monoclinic AuCsKPb3RbSn in P21/m by G₀W₀@r²SCAN (with r²SCAN's spin-orbit coupling added) => minimum vertical band gap from one-shot GW with spin-orbit coupling 1.19 eV, theoretical direct QP gap minus fundamental QP gap (G_0W_0, SOC included) 0.04 eV
hexagonal BaNaSb in P-62m by G₀W₀@r²SCAN (with r²SCAN's spin-orbit coupling added) => minimum vertical band gap from one-shot GW with spin-orbit coupling 1.61 eV, theoretical direct QP gap minus fundamental QP gap (G_0W_0, SOC included) 0.00 eV
hexagonal AlAs3Ca3 in P63/m by G₀W₀@r²SCAN (with r²SCAN's spin-orbit coupling added) => minimum vertical band gap from one-shot GW with spin-orbit coupling 2.28 eV, theoretical direct QP gap minus fundamental QP gap (G_0W_0, SOC included) 0.37 eV
MgBeAl4Si2N8 in P1 by G₀W₀@r²SCAN => minimum vertical band gap from one-shot GW with spin-orbit coupling 6.77 eV, theoretical direct QP gap minus fundamental QP gap (G_0W_0, SOC included) 0.11 eV
Ca4As2Te in I-42d by G₀W₀@r²SCAN (with r²SCAN's spin-orbit coupling added) => minimum vertical band gap from one-shot GW with spin-orbit coupling 2.82 eV, theoretical direct QP gap minus fundamental QP gap (G_0W_0, SOC included) 0.14 eV
monoclinic SSe2Zr in P21/m by G₀W₀@r²SCAN (with r²SCAN's spin-orbit coupling added) => minimum vertical band gap from one-shot GW with spin-orbit coupling 1.60 eV, theoretical direct QP gap minus fundamental QP gap (G_0W_0, SOC included) 0.11 eV
monoclinic BiO2 in C2/c by G₀W₀@r²SCAN (with r²SCAN's spin-orbit coupling added) => minimum vertical band gap from one-shot GW with spin-orbit coupling 2.60 eV, theoretical direct QP gap minus fundamental QP gap (G_0W_0, SOC included) 0.09 eV
monoclinic BF3O4Te2 in Pc by G₀W₀@r²SCAN (with r²SCAN's spin-orbit coupling added) => minimum vertical band gap from one-shot GW with spin-orbit coupling 6.07 eV, theoretical direct QP gap minus fundamental QP gap (G_0W_0, SOC included) 0.10 eV
monoclinic BiSe2 in C2/m by G₀W₀@r²SCAN (with r²SCAN's spin-orbit coupling added) => minimum vertical band gap from one-shot GW with spin-orbit coupling 1.15 eV, theoretical direct QP gap minus fundamental QP gap (G_0W_0, SOC included) 0.04 eV
cubic PbZrO3 in Pm-3m by G₀W₀@r²SCAN (with r²SCAN's spin-orbit coupling added) => minimum vertical band gap from one-shot GW with spin-orbit coupling 3.24 eV, theoretical direct QP gap minus fundamental QP gap (G_0W_0, SOC included) 0.01 eV
tetragonal CMgN2 in I-42d by G₀W₀@r²SCAN => minimum vertical band gap from one-shot GW with spin-orbit coupling 5.83 eV, theoretical direct QP gap minus fundamental QP gap (G_0W_0, SOC included) 0.00 eV
rhombohedral KSScTe in R3m by G₀W₀@r²SCAN (with r²SCAN's spin-orbit coupling added) => minimum vertical band gap from one-shot GW with spin-orbit coupling 2.56 eV, theoretical direct QP gap minus fundamental QP gap (G_0W_0, SOC included) 0.72 eV
AsSe2 in C2 by G₀W₀@r²SCAN (with r²SCAN's spin-orbit coupling added) => minimum vertical band gap from one-shot GW with spin-orbit coupling 1.95 eV, theoretical direct QP gap minus fundamental QP gap (G_0W_0, SOC included) 0.10 eV
trigonal Al2MgSb2Se4 in P-3m1 by G₀W₀@r²SCAN (with r²SCAN's spin-orbit coupling added) => minimum vertical band gap from one-shot GW with spin-orbit coupling 1.02 eV, theoretical direct QP gap minus fundamental QP gap (G_0W_0, SOC included) 0.04 eV
orthorhombic BaS3Zr in Cmcm by G₀W₀@r²SCAN (with r²SCAN's spin-orbit coupling added) => minimum vertical band gap from one-shot GW with spin-orbit coupling 2.04 eV, theoretical direct QP gap minus fundamental QP gap (G_0W_0, SOC included) 0.32 eV
triclinic Be3F12O16SeTe8 in P1 by G₀W₀@r²SCAN (with r²SCAN's spin-orbit coupling added) => minimum vertical band gap from one-shot GW with spin-orbit coupling 5.34 eV, theoretical direct QP gap minus fundamental QP gap (G_0W_0, SOC included) 0.02 eV